BCu3Mg (Pm-3m, #221) was studied in LDA, where its incompressibility equals 137 GPa.
CrPt5 (P-62m, #189) was studied in SevenNet-l3i5 (machine-learned potential) (remark: not the ground state), where its incompressibility equals 210 GPa.
YSc2InN4 (P4/mmm) was studied in PET-MAD-S 1.6 (machine-learned potential), where its incompressibility equals 181 GPa.
Ga4S4SeTe (Imm2, #44) was studied in PBEsol, where its incompressibility equals 28 GPa.